{"formula": "Si vacancy with added H near the interface of nitrided SiO2 on 4H-SiC(11-20)", "case": "2.2 Å into the 4H-SiC from interface 1", "xc": "TASK", "remark": "one site in one model; shallow levels aren't counted; the passivant doesn't stay bonded at the defect; the defect moves or rebonds away from this site; includes a wider rearrangement of the stack; its rebonding leaves an atom further out short of a bond; its depth differs with its charge; a broken-symmetry spin state", "stable charge with the Fermi level at the VBM of 4H-SiC [e]": 3, "stable charge with the Fermi level at the CBM of 4H-SiC [e]": -3}